According to PBE, a sheet of NiBr2 has a valence band maximum below the vacuum level of 6.03 eV.